Within GGA-PBEsol, a Sb atom occupying a Pb lattice site (Sb_Pb) (site 5 of 5) in monoclinic Pt2Pb7Sn (Cm) (7.14% Sb) is found to have a unit-cell edge length a of 9.505 Å, a cell parameter along the b axis of 9.356 Å, a unit-cell parameter c of 5.903 Å, a mean dopant-site bond length (CN = 13) of 3.417 Å and a relative change in volume per atom of -0.574 %.
A Zr atom occupying a Hf lattice site (Zr_Hf) in tetragonal hafnium silicon telluride (P4/nmm) (12.5% Zr) was studied in r2SCAN+D3(BJ), where its unit-cell edge length a equals 3.642 Å, its unit-cell parameter c equals 9.890 Å, its mean dopant-site bond length (CN = 8) equals 2.855 Å and its relative change in volume per atom equals -0.080 %.
Ni8Ge5Si3 (Pm) was studied in GGA-PBE, where its unit-cell edge length a equals 5.350 Å, its cell parameter along the b axis equals 3.417 Å, its unit-cell parameter c equals 11.53 Å, its calculated density equals 7.228 g/cm³, its mean nearest-neighbour (NN) spacing equals 2.329 Å and its angle between the a and c axes of the conventional cell equals 90.00 deg.
A Si atom occupying an Al lattice site (Si_Al) in cubic RuNiAl2 (Fm-3m) (1 in 16) was studied in GGA-PBEsol, where its unit-cell edge length a equals 5.832 Å, its mean dopant-site bond length (CN = 8) equals 2.476 Å and its relative change in volume per atom equals -0.406 %.
Within GGA-PBE, a Cd atom occupying a Ga lattice site (Cd_Ga) in orthorhombic GaSc3N4 (Pmm2) (1 in 4) is found to have a unit-cell edge length a of 3.680 Å, a cell parameter along the b axis of 4.513 Å, a unit-cell parameter c of 6.382 Å, a mean dopant-site bond length (CN = 5) of 2.333 Å and a relative change in volume per atom of 1.809 %.
An Y atom occupying a Zr lattice site (Y_Zr) in orthorhombic hafnium zirconate (Pmmn) (1 in 8) was studied in GGA-PBEsol, where its unit-cell edge length a equals 3.594 Å, its cell parameter along the b axis equals 3.589 Å, its unit-cell parameter c equals 10.34 Å, its mean dopant-site bond length (CN = 4) equals 2.207 Å and its relative change in volume per atom equals 0.894 %.
Within GGA-PBEsol, a N atom occupying a S lattice site (N_S) in a sheet of PtSSe (1 in 12) is found to have a unit-cell edge length a of 3.594 Å, a thickness d from the bottommost to the topmost atom of 2.658 Å, a mean dopant-site bond length (CN = 3) of 2.094 Å and a per-atom area change ΔA/A0 of -1.099 %.
Within r2SCAN+D3(BJ), a P atom occupying a S lattice site (P_S) (site 1 of 5) in trigonal Mo4S5Te3 (P3m1) (1 in 20) is found to have a unit-cell edge length a of 3.302 Å, a unit-cell parameter c of 25.90 Å, a mean dopant-site bond length (CN = 3) of 2.433 Å and a relative change in volume per atom of -0.345 %.